First-principles data

a free-standing (110) film of 2 cation layers cut from tetragonal (P42/nmc) ZrO2, indexed on a 3.6 × 3.6 × 5.2 Å cell, in-plane lattice relaxed, with areas as cut, bare by r²SCAN+rVV10 (remark: not checked against measurements; the film left that phase as it relaxed, and what it became depends on the search) -> average metal–oxygen bond distance for surface O bonded to 2 cations 1.96 angstrom, average Bader charge of 2-fold coordinated surface O -1.22 e, average metal–oxygen bond distance for surface O bonded to 4 cations 2.23 angstrom, average Bader charge of 4-fold coordinated surface O -1.38 e